First-principles data

| compound | space group | system | theory | Bader charge of He (on the lowest site in the fault) [e] | shortest He-B distance (on the lowest site in the fault) [Å] | Bader charge of He (far from the fault) [e] | shortest He-B distance (far from the fault) [Å] | relaxation volume (far from the fault) [Å³] |
|---|---|---|---|---|---|---|---|---|
| cubic BP | F4̄3m, no. 216 | He in an interstitial site at the coherent twin boundary with (111) twin plane, twinned by rotation, not reflection, net charge 0 | r2SCAN (VASP) | -0.1 | 2.124 | -0.1 | 2.006 | 4.9 |